amorphous In-Ga mixed oxide with a molar In-to-Ga ratio of 3:1, In atom (bonded to 5 O; 3.93 Å from the defect) at interstitial H (charge -1; as H on metal; nearest metals In at 1.9 Å, In at 1.9 Å, In at 2.4 Å, In at 3.1 Å and In at 3.2 Å) by r2SCAN meta-GGA (remark: not checked against measurements; a learned potential made the glass; usually not the lowest form at this charge; without the cell's charged background, about 0.2 eV higher per unit of positive charge; with the core hole its sign may differ) → initial-state indium 1s core-electron binding energy minus its mean value in the film without defects 0.14 eV, change in the atom's initial-state In 1s binding energy on introducing the defect -0.14 eV
amorphous In-Ga mixed oxide with a molar In-to-Ga ratio of 2:1, In atom (bonded to 5 O; to 6 O without the defect; 2.87 Å from the defect) at interstitial H (charge -1; as a hydroxyl; nearest metals In at 2.6 Å, In at 2.6 Å, In at 2.6 Å, Ga at 2.8 Å and In at 2.9 Å) by r2SCAN meta-GGA (remark: not checked against measurements; a learned potential made the glass; it may ionize in a larger cell; metals trap two of the electrons, and in HSE06 such forms are almost never as stable as charge +1; without the cell's charged background, about 0.2 eV higher per unit of positive charge; with the core hole its sign may differ) → initial-state indium 1s core-electron binding energy minus its mean value in the film without defects -0.10 eV, change in the atom's initial-state In 1s binding energy on introducing the defect -0.24 eV
underdense amorphous InGaZnO4 of density 5.24 g/cm³, In atom (with a share of the trapped electrons; neighbours O at 2.07, 2.22, 2.50 and 2.51 Å; nearest metal Zn at 2.54 Å; 1.91 Å from the defect) at an O vacancy with one H 2.5 Å away (charge -1; as H on metal; the missing O was bonded to 1 In and 2 Zn; the metals nearest to the vacant site are Zn at 1.2 Å, In at 1.9 Å, Zn at 2.8 Å, Ga at 3.1 Å and Ga at 3.4 Å) by r2SCAN meta-GGA (remark: not checked against measurements; a learned potential made the glass; metals trap two of the electrons, and in HSE06 such forms are almost never as stable as charge +1; without the cell's charged background, about 0.2 eV higher per unit of positive charge; with the core hole its sign may differ) → initial-state indium 1s core-electron binding energy minus its mean value in the film without defects 0.14 eV, change in the atom's initial-state In 1s binding energy on introducing the defect 0.01 eV
amorphous In-Ga-Zn-O (In:Ga:Zn = 4:1:1), In atom (with a share of the trapped electrons; neighbours O at 2.15, 2.20, 2.25 and 2.29 Å; nearest metal In at 2.90 Å; 2.04 Å from the defect) at an O vacancy holding one H (charge -1; as H on metal; the missing O was bonded to 4 In; nearest metals In at 1.6 Å, In at 2.0 Å, In at 2.3 Å, In at 2.7 Å and In at 3.8 Å) by r2SCAN meta-GGA (remark: not checked against measurements; a learned potential made the glass; it may ionize in a larger cell; metals trap two of the electrons, and in HSE06 such forms are almost never as stable as charge +1; without the cell's charged background, about 0.2 eV higher per unit of positive charge; with the core hole its sign may differ) → initial-state indium 1s core-electron binding energy minus its mean value in the film without defects 0.32 eV, change in the atom's initial-state In 1s binding energy on introducing the defect 0.24 eV
amorphous In-Ga mixed oxide with a molar In-to-Ga ratio of 1:2, In atom (bonded to 6 O; 2.82 Å from the defect) at interstitial H (charge +1; as a hydroxyl; nearest metals Ga at 2.4 Å, In at 2.8 Å, Ga at 2.8 Å, In at 3.0 Å and Ga at 3.1 Å) by r2SCAN meta-GGA (remark: not checked against measurements; a learned potential made the glass; without the cell's charged background, about 0.2 eV higher per unit of positive charge; with the core hole its sign may differ) → initial-state indium 1s core-electron binding energy minus its mean value in the film without defects -0.05 eV, change in the atom's initial-state In 1s binding energy on introducing the defect 0.13 eV
amorphous In-Ga-Zn-O (In:Ga:Zn = 2:3:1), In atom (bonded to 6 O; to 5 O without the defect; 3.79 Å from the defect) at interstitial H (charge -1; as H on metal; nearest metals In at 1.7 Å, In at 3.0 Å, Ga at 3.1 Å, Ga at 3.3 Å and Ga at 3.6 Å) by r2SCAN meta-GGA (remark: not checked against measurements; a learned potential made the glass; usually not the lowest form at this charge; without the cell's charged background, about 0.2 eV higher per unit of positive charge; with the core hole its sign may differ) → initial-state indium 1s core-electron binding energy minus its mean value in the film without defects -0.14 eV, change in the atom's initial-state In 1s binding energy on introducing the defect -0.13 eV
amorphous In-Ga-Zn oxide (In:Ga:Zn = 4:2:3), In atom (bonded to 6 O; 3.73 Å from the defect) at an O vacancy holding one H (charge -1; as H on metal; the missing O was bonded to 3 In and 1 Zn; nearest metals In at 2.0 Å, In at 2.0 Å, Zn at 2.3 Å, In at 2.7 Å and Zn at 3.2 Å) by r2SCAN meta-GGA (remark: not checked against measurements; a learned potential made the glass; it may ionize in a larger cell; metals trap two of the electrons, and in HSE06 such forms are almost never as stable as charge +1; without the cell's charged background, about 0.2 eV higher per unit of positive charge; with the core hole its sign may differ) → initial-state indium 1s core-electron binding energy minus its mean value in the film without defects -0.46 eV, change in the atom's initial-state In 1s binding energy on introducing the defect -0.10 eV
amorphous In-Ga-Zn-O (In:Ga:Zn = 5:1:6), In atom (neighbours O at 2.06, 2.11, 2.14, 2.15 and 2.19 Å; nearest metal Zn at 3.12 Å), defect-free, quenched sample 5 by r2SCAN meta-GGA (remark: not checked against measurements; a learned potential made the glass) → initial-state indium 1s core-electron binding energy minus its mean value in the film without defects -0.16 eV
amorphous In-Ga-Zn-O (In:Ga:Zn = 5:1:3), In atom (bonded to 5 O; 2.92 Å from the defect) at two interstitial H from a split H2 (charge 0; as one H on metal and a hydroxyl; the metals nearest to either H are Zn at 1.7 Å, Zn at 2.0 Å, In at 2.5 Å, In at 2.6 Å and In at 2.6 Å) by r2SCAN meta-GGA (remark: not checked against measurements; a learned potential made the glass; with the core hole its sign may differ) → initial-state indium 1s core-electron binding energy minus its mean value in the film without defects -0.10 eV, change in the atom's initial-state In 1s binding energy on introducing the defect -0.01 eV
amorphous In-Zn mixed oxide with a molar In-to-Zn ratio of 1:1, In atom (bonded to 4 O; to 6 O without the defect; 1.88 Å from the defect) at an O vacancy with one H 2.2 Å away (charge -1; as H on metal; the missing O was bonded to 2 In and 1 Zn; the metals nearest to the vacant site are Zn at 1.7 Å, In at 1.7 Å, In at 1.9 Å, Zn at 3.1 Å and Zn at 3.5 Å) by r2SCAN meta-GGA (remark: not checked against measurements; a learned potential made the glass; it may ionize in a larger cell; metals trap two of the electrons, and in HSE06 such forms are almost never as stable as charge +1; without the cell's charged background, about 0.2 eV higher per unit of positive charge; with the core hole its sign may differ) → initial-state indium 1s core-electron binding energy minus its mean value in the film without defects 0.33 eV, change in the atom's initial-state In 1s binding energy on introducing the defect 0.53 eV
amorphous In-Ga oxide (In:Ga = 1:1), In atom (bonded to 4 O; to 5 O without the defect; 2.30 Å from the defect) at an O vacancy (charge +2; the missing O was bonded to 2 In and 1 Ga; nearest metals In at 2.3 Å, In at 2.4 Å, Ga at 3.3 Å, In at 3.4 Å and In at 3.6 Å) by r2SCAN meta-GGA (remark: not checked against measurements; a learned potential made the glass; without the cell's charged background, about 0.2 eV higher per unit of positive charge; with the core hole its sign may differ) → initial-state indium 1s core-electron binding energy minus its mean value in the film without defects 0.74 eV, change in the atom's initial-state In 1s binding energy on introducing the defect 0.45 eV
amorphous In-Ga-Zn-O (In:Ga:Zn = 10:1:1), In atom (bonded to 6 O; 3.50 Å from the defect) at interstitial H (charge -1; as a hydroxyl; nearest metals Ga at 2.7 Å, Zn at 2.7 Å, In at 2.8 Å, In at 3.0 Å and In at 3.2 Å) by r2SCAN meta-GGA (remark: not checked against measurements; a learned potential made the glass; it may ionize in a larger cell; metals trap two of the electrons, and in HSE06 such forms are almost never as stable as charge +1; includes a lasting rearrangement of the glass; without the cell's charged background, about 0.2 eV higher per unit of positive charge; with the core hole its sign may differ) → initial-state indium 1s core-electron binding energy minus its mean value in the film without defects 0.34 eV, change in the atom's initial-state In 1s binding energy on introducing the defect 0.37 eV
amorphous In-Zn mixed oxide with a molar In-to-Zn ratio of 5:1, In atom (bonded to 5 O; to 6 O without the defect; 2.55 Å from the defect) at an O vacancy holding one H (charge +1; as H on metal; the missing O was bonded to 2 In and 1 Zn; nearest metals Zn at 1.9 Å, In at 2.2 Å, In at 2.6 Å, Zn at 2.7 Å and In at 3.3 Å) by r2SCAN meta-GGA (remark: not checked against measurements; a learned potential made the glass; includes a lasting rearrangement of the glass; without the cell's charged background, about 0.2 eV higher per unit of positive charge; with the core hole its sign may differ) → initial-state indium 1s core-electron binding energy minus its mean value in the film without defects 0.07 eV, change in the atom's initial-state In 1s binding energy on introducing the defect 0.53 eV
amorphous In-Ga-Zn-O (In:Ga:Zn = 3:2:1), In atom (bonded to 6 O; 3.20 Å from the defect) at an O vacancy holding two H (charge +2; as one H on metal and a hydroxyl; the missing O was bonded to 2 In and 2 Ga; nearest metals Ga at 1.7 Å, In at 2.3 Å, In at 2.4 Å, Ga at 2.6 Å and In at 3.5 Å) by r2SCAN meta-GGA (remark: not checked against measurements; a learned potential made the glass; without the cell's charged background, about 0.2 eV higher per unit of positive charge; with the core hole its sign may differ) → initial-state indium 1s core-electron binding energy minus its mean value in the film without defects 0.08 eV, change in the atom's initial-state In 1s binding energy on introducing the defect 0.11 eV
amorphous In-Ga-Zn-O (In:Ga:Zn = 2:1:1), In atom (bonded to 5 O; to 6 O without the defect; 2.41 Å from the defect) at an O vacancy holding one H (charge +1; as H on metal; the missing O was bonded to 3 In and 1 Zn; nearest metals In at 2.0 Å, Zn at 2.0 Å, In at 2.3 Å, In at 2.4 Å and Ga at 3.2 Å) by r2SCAN meta-GGA (remark: not checked against measurements; a learned potential made the glass; without the cell's charged background, about 0.2 eV higher per unit of positive charge; with the core hole its sign may differ) → initial-state indium 1s core-electron binding energy minus its mean value in the film without defects 0.09 eV, change in the atom's initial-state In 1s binding energy on introducing the defect 0.46 eV
amorphous In2O3, In atom (bonded to 4 O and 1 H; to 5 O without the defect; 2.13 Å from the defect) at two interstitial H from a split H2 (charge 0; as one H on metal and a hydroxyl; the metals nearest to either H are In at 1.9 Å, In at 2.1 Å, In at 2.6 Å, In at 2.6 Å and In at 3.1 Å) by r2SCAN meta-GGA (remark: not checked against measurements; a learned potential made the glass; includes a lasting rearrangement of the glass; with the core hole its sign may differ) → initial-state indium 1s core-electron binding energy minus its mean value in the film without defects 0.24 eV, change in the atom's initial-state In 1s binding energy on introducing the defect 0.12 eV